First-principles data

DFT-PBEsol run on a single Ir adatom on W(211) finished: shortest adatom–W bond length at the saddle point of the hop with the lowest activation energy = 2.50 Å, adatom z coordinate at the saddle point of the easiest hop, with the clean surface's topmost atom at z = 0 = 1.23 Å, net Bader charge at the saddle point of the lowest-energy hopping path = -0.83 e, absolute Hirshfeld spin moment of the adatom at the saddle point of the easiest hop = 0.00 μB